Calculations on the (100) TaVP₂ surface (space group Imm2) (4.9 Å slab) with vdW-DF yield a calculated band gap of 0.00 eV.
With DFT (PBE), we obtain for the (110) TiNbCN surface (space group P4/mmm) (6.5 Å slab) a density of states within about 0.2 eV of the Fermi level of 0.387 states/eV per atom.
With DFT (PBE), we obtain for a (101) film of CuO (about 8 Å thick, with S for the outermost O) a work function of 5.34 eV.
Calculations on the (101̄0) 4H-silicon carbide surface (H-passivated thin film, t = 5.3 Å) with DFT (PBEsol) yield an electron affinity of 2.05 eV.
With DFT (PBEsol), we obtain for Cd2Mn3Te5 (space group R3m) (remark: not the ground state) a formation energy of -0.06 eV per atom.
With HSE06@PBE, we obtain for B4N3P (space group R-3m) a calculated band gap of 3.65 eV.
With DFT (PBEsol), we obtain for Bi_Zn× in KZnBi (space group P4/nmm) (24-atom supercell) a calculated gap between filled and empty levels of 0.000 eV.
With PBE+D3(BJ), we obtain for a sheet of Sn3Se5S (remark: doubtful: it includes the strain energy of another functional's geometry) an energy of mixing from SnSe2 and SnS2 as such sheets of 2.227 meV/atom.
With PBE+D3(BJ), we obtain for Nb_Cr in chromium trioxide (space group Ama2) (sublattice concentration 1/8) a net spin moment of the cell of 1 μB and a largest spin moment on one atom of 0.539 μB.
Calculations on the (111) surface of L12 Fe3Ga (space group Pm-3m) (6.3 Å film) with PET-OMat-S (machine-learned potential) yield a surface energy of 1.83 J/m².
Calculations on CrSi2-type tantalum digermanide with r2SCAN meta-GGA yield a density of states within about 0.4 eV of the Fermi level of 0.307 states/eV per atom.
With r²SCAN+rVV10, we obtain for the (100) titanium aluminide surface (space group P4/nmm) (8.4 Å slab) a density of states within about 0.2 eV of the Fermi level of 0.918 states/eV per atom.
With HSE06@PBE, we obtain for the (001) theta-alumina surface (21.9 Å slab) a calculated band gap of 4.71 eV. In the lab, bulk Al2O3 (θ, C2/m) shows a band gap of 7.4 eV.
With optB86b-vdW, we obtain for Hᵢ× in FeB-type titanium monosilicide (space group Pnma) (Si-rich environment, 32 atoms per supercell) (remark: doubtful: it includes the strain energy of another functional's geometry) a formation energy of 0.16 eV.
With DFT (PBEsol), we obtain for the (110) zircon-type BTaO₄ surface (13.2 Å slab) a mean distance to the nearest neighbour of 1.569 Å, a distance between the film's outermost nuclei of 12.78 Å and a shortest distance between two atoms of 1.458 Å.
With BLYP, we obtain for the (0001) C40 vanadium disilicide surface (space group P6₄22) (6.3 Å slab) a density of states within about 0.2 eV of the Fermi level of 0.716 states/eV per atom, a spin polarisation near the Fermi level of -6.44 % and a largest spin moment on one atom of 1.134 μB.